Calculated properties

Cl-terminated Si(100)-(2×1) (one Cl per dimer atom), recoil ejection of Cl from the surface, kick 50° from the outward normal at a random open azimuth to the Cl atom, which has 1 Cl-Si bond to the surface and is outermost, 1.18 nm² cell at 0 K by r²SCAN+rVV10 on r²SCAN geometries (remark: the same calculation in r2SCAN missed its lab check on differences between elements' cohesive energies) → ΔE for removal of neutral Cl to infinity (all atoms frozen) 4.19 eV